First-principles data

Q: What does PBEsol (partly with r²SCAN force constants) + T-matrix and Boltzmann transport give for the H<sub>As</sub> defect in indium arsenide InAs (charge +2, H relaxed off the site, like an interstitial beside a vacancy, no free-carrier scattering) (remark: the same calculation in r2SCAN missed its lab check on dopants that give free carriers; the defect's scattering is probably a little low; the host's gap nearly or wholly closes in this functional)?
A: The lattice thermal conductivity at 300 K (1e17 defects/cm³) is 20.7 W/(m K), the lattice thermal conductivity at 300 K (1e18 defects/cm³) is 19.6 W/(m K), the lattice thermal conductivity at 300 K (1e19 defects/cm³) is 14.7 W/(m K), the lattice thermal conductivity at 300 K (1e20 defects/cm³) is 7.35 W/(m K) and the lattice thermal conductivity at 300 K (1e21 defects/cm³) is 2.85 W/(m K).

Task: estimate the r²SCAN + T-matrix and Boltzmann transport result for Er on Ga's site in zinc-blende GaAs (space group F-43m) (neutral, 1e20 defects/cm³) (remark: this method missed its lab check).
Answer: lattice thermal conductivity at 300 K (free paths limited by boundaries to 20 nm) 5.39 W/(m K), lattice thermal conductivity at 300 K (free paths limited by boundaries to 100 nm) 9.72 W/(m K) and lattice thermal conductivity at 300 K (free paths limited by boundaries to 1000 nm) 14.6 W/(m K)

Q: What does HSE06 (partly with r²SCAN force constants) + T-matrix and Boltzmann transport give for the I<sub>C</sub> defect in 4H-SiC (4H polytype, hexagonal (h) C site, charge +3, no free-carrier scattering, 1e20 defects/cm³, averaged over directions) (remark: the same calculation in r2SCAN missed its lab check on dopants that give free carriers; from a small supercell, whose images affect the defect strongly)?
A: The lattice thermal conductivity at 300 K (with only the defect's mass change) is 159 W/(m K).

Q: What does HSE06 (partly with r²SCAN force constants) + T-matrix and Boltzmann transport give for Sb on Al's site in alpha-Al2O3 (space group R-3c) (charge +2, no free-carrier scattering, 1e20 defects/cm³, averaged over directions) (remark: the same calculation in r2SCAN missed its lab check on dopants that give free carriers; the defect's scattering is probably a little low)?
A: The lattice thermal conductivity at 300 K (with only the defect's force-constant change) is 33.9 W/(m K).

Q: What does r²SCAN + T-matrix and Boltzmann transport give for Ti on In's site in bixbyite In2O3 (space group Ia-3) (C2-symmetric In site, charge +1, no free-carrier scattering, 1e20 defects/cm³) (remark: this method missed its lab check on dopants that give free carriers; the defect's scattering is probably a little low)?
A: The lattice thermal conductivity at 300 K (with only the defect's force-constant change) is 12.8 W/(m K).

Task: estimate the HSE06 (partly with r²SCAN force constants) + T-matrix and Boltzmann transport result for the H<sub>N</sub> defect in β-Si<sub>3</sub>N<sub>4</sub> (space group P6<sub>3</sub>/m, no. 176) (2c (on the threefold axis) N site, charge +2, no free-carrier scattering, 1e20 defects/cm³, averaged over directions) (remark: the same calculation in r2SCAN missed its lab check on dopants that give free carriers; the defect's scattering is probably a little low; this method makes the pure crystal's conductivity far too high; rough, as a distortion around the defect is nearly unstable).
Answer: lattice thermal conductivity at 300 K (with only the defect's force-constant change) 93.3 W/(m K)

Task: estimate the HSE06 (partly with r²SCAN force constants) + T-matrix and Boltzmann transport result for the H<sub>O</sub> defect in beta-Ga<sub>2</sub>O<sub>3</sub> (space group C2/m, no. 12) (threefold (two tetrahedral Ga neighbors) O site, charge +1, no free-carrier scattering, 1e20 defects/cm³, averaged over directions) (remark: the same calculation in r2SCAN missed its lab check on dopants that give free carriers; the defect's scattering is probably a little low).
Answer: lattice thermal conductivity at 300 K (with only the defect's force-constant change) 14.8 W/(m K)

Task: estimate the r²SCAN + T-matrix and Boltzmann transport result for La on C's site in C (space group Fd-3m) (charge -1, no free-carrier scattering, 1e20 defects/cm³) (remark: this method missed its lab check on dopants that give free carriers).
Answer: lattice thermal conductivity at 300 K (free paths limited by boundaries to 20 nm) 58.0 W/(m K), lattice thermal conductivity at 300 K (free paths limited by boundaries to 100 nm) 145 W/(m K) and lattice thermal conductivity at 300 K (free paths limited by boundaries to 1000 nm) 252 W/(m K)

Q: What does PBEsol (partly with r²SCAN force constants) + T-matrix and Boltzmann transport give for the Sb<sub>Ga</sub> defect in gallium nitride GaN (charge +2, no free-carrier scattering, 1e20 defects/cm³, averaged over directions) (remark: the same calculation in r2SCAN missed its lab check on dopants that give free carriers; the defect's scattering is probably a little low)?
A: The lattice thermal conductivity at 300 K (with only the defect's force-constant change) is 171 W/(m K).

Task: estimate the PBEsol (partly with r²SCAN force constants) + T-matrix and Boltzmann transport result for the N<sub>Ge</sub> defect in zinc-blende Ge<sub>0.5</sub>Si<sub>0.5</sub> (ordered model, neutral, 1 unpaired electron, N relaxed off the site) (remark: the same calculation in r2SCAN missed its lab check; leaves out scattering by the defect's spin or reorientation; from a small supercell, whose images affect the defect strongly; the real, disordered material conducts heat much less well).
Answer: lattice thermal conductivity at 300 K (1e17 defects/cm³) 108 W/(m K), lattice thermal conductivity at 300 K (1e18 defects/cm³) 105 W/(m K), lattice thermal conductivity at 300 K (1e19 defects/cm³) 82.9 W/(m K), lattice thermal conductivity at 300 K (1e20 defects/cm³) 38.7 W/(m K) and lattice thermal conductivity at 300 K (1e21 defects/cm³) 13.5 W/(m K)

Task: estimate the r²SCAN + T-matrix and Boltzmann transport result for Sb on B's site in cubic BAs (space group F-43m) (charge +1, 1 unpaired electron, no free-carrier scattering) (remark: this method missed its lab check on dopants that give free carriers; leaves out scattering by the defect's spin or reorientation; rough, as it's largely extrapolated to long waves).
Answer: lattice thermal conductivity at 300 K (1e21 defects/cm³) 26.5 W/(m K)

Q: What does PBEsol (partly with r²SCAN force constants) + T-matrix and Boltzmann transport give for the B<sub>O</sub> defect in magnesium oxide MgO (charge +3, B relaxed off the site, like an interstitial beside a vacancy, no free-carrier scattering, 1e20 defects/cm³) (remark: the same calculation in r2SCAN missed its lab check on dopants that give free carriers; the defect's scattering is probably a little low)?
A: The lattice thermal conductivity at 300 K (with only the defect's force-constant change) is 34.2 W/(m K).

Task: estimate the HSE06 (partly with r²SCAN force constants) + T-matrix and Boltzmann transport result for the B<sub>N</sub> defect in aluminum nitride AlN (charge +4, B relaxed off the site, like an interstitial beside a vacancy, no free-carrier scattering, 1e20 defects/cm³) (remark: the same calculation in r2SCAN missed its lab check on dopants that give free carriers; the defect's scattering is probably a little low).
Answer: lattice thermal conductivity at 300 K (perpendicular to c) 125 W/(m K) and lattice thermal conductivity at 300 K (along c) 111 W/(m K)

Q: What does PBEsol (partly with r²SCAN force constants) + T-matrix and Boltzmann transport give for the P<sub>Al</sub> defect in aluminum arsenide AlAs (neutral, 1e20 defects/cm³) (remark: the same calculation in r2SCAN missed its lab check; from a small supercell, whose images affect the defect strongly; the force constants are rough)?
A: The lattice thermal conductivity at 300 K (with only the defect's mass change) is 70.2 W/(m K) and the lattice thermal conductivity at 300 K (with only the defect's force-constant change) is 23.6 W/(m K).

Q: What does r²SCAN + T-matrix and Boltzmann transport give for the Pb<sub>Ge</sub> defect in Ge (neutral, 1e20 defects/cm³) (remark: this method missed its lab check)?
A: The lattice thermal conductivity at 300 K (with only the defect's mass change) is 38.4 W/(m K) and the lattice thermal conductivity at 300 K (with only the defect's force-constant change) is 51.1 W/(m K).

Q: What does PBEsol (partly with r²SCAN force constants) + T-matrix and Boltzmann transport give for a vacancy on In's site in wurtzite InN (space group P63mc) (charge -3, no free-carrier scattering, averaged over directions) (remark: the same calculation in r2SCAN missed its lab check on dopants that give free carriers; the defect's scattering is probably a little low; the host's gap nearly or wholly closes in this functional; a lower structure may have been missed; this charge state may not be the stable one)?
A: The lattice thermal conductivity at 300 K (1e17 defects/cm³) is 111 W/(m K), the lattice thermal conductivity at 300 K (1e18 defects/cm³) is 106 W/(m K), the lattice thermal conductivity at 300 K (1e19 defects/cm³) is 77.9 W/(m K) and the lattice thermal conductivity at 300 K (1e20 defects/cm³) is 31.6 W/(m K).